DFT results

monoclinic BiNbO$_{4}$ in C2/c by HSE -> theoretical band gap 3.33 eV; vs measured: BiNbO4 (phase not stated): band gap 2.6 eV
Cu2MnGeS4 in I-42m by HSE -> theoretical band gap 1.92 eV; vs measured: Cu2MnGeS4 (Pmn21): band gap 2.21 eV